BEEF-vdW predicts that the (100) surface of ScCo4Sb2 [P42/mnm] (10.9 Å film) has a net magnetic moment of 0.8 μB/atom.

r²SCAN predicts that Ti3Co2 [P4/mmm] (remark: doubtful: two programs disagree under PBEsol) has a net magnetic moment of 0.3 μB/atom.

r²SCAN gives the (010) surface of RuIrCo4 [Amm2] (3.9 Å film) a net magnetic moment of 1.6 μB/atom.

HSE12s predicts that Na2Fe2OSe2 [#139] has a net magnetic moment of 1.1 μB/atom.

r²SCAN gives Fe2Ni3Cu [#123] a net magnetic moment of 1.2 μB/atom.

GGA-PBEsol gives a (100) film of MgMnGe (about 8 Å thick) a net magnetic moment of 0.7 μB/atom.

vdW-DF-C09 predicts that Fe4Pt3Pd2(0 0 1) [#12] (film 7.7 angstroms in thickness) has a net magnetic moment of 1.6 μB/atom.

DFT-LDA predicts that L12 Fe3Ni has a net magnetic moment of 1.9 μB/atom.

BEEF-vdW predicts that a (10-10) film of CoNiGe (ca. 11 Å thick, in the ordered crystal's own setting, outermost Co sites occupied by Pt) has a net magnetic moment of 0.1 μB/atom.

GGA-PBEsol predicts that MnGaSi(1 0 1) [#139] (film 8.7 angstroms in thickness) has a net magnetic moment of 0.4 μB/atom.

r²SCAN gives Mg4Zn3NiO8 [#156] a net magnetic moment of 0.1 μB/atom.

PBEsol+SOC gives U2PN2(10-11) [#164] (film 11.6 angstroms in thickness) (remark: doubtful) a net magnetic moment of 0.3 μB/atom.